DFT results

[r2SCAN] rhombohedral Ni₃In₂Sn [R32] (remark: doubtful): enthalpy of mixing ΔH_mix from the P63/mmc end members NiSn and NiIn = -5.981 meV atom⁻¹